DFT results

DFT (PBEsol) gives a (100) slab of BiPdCa [Pnma] (thickness t = 3.7 Å) a mean density of states in a window of roughly ±0.2 eV centred on EF of 0.644 states/eV per atom.

r2SCAN+SOC gives a (11-20) slab of BiAlS2 [R-3m] (thickness t = 8.7 Å) a mean density of states in a window of roughly ±0.2 eV centred on EF of 0.273 states/eV per atom.

HSE12 gives a (010) slab of MoZr2HfC4 [C2/m] (thickness t = 6.4 Å) a mean density of states in a window of roughly ±0.2 eV centred on EF of 0.205 states/eV per atom.

DFT (PBEsol) predicts that the (111) surface of NbRh3 [Pm-3m] (8.9 Å film) has a mean density of states in a window of roughly ±0.2 eV centred on EF of 1.035 states/eV per atom.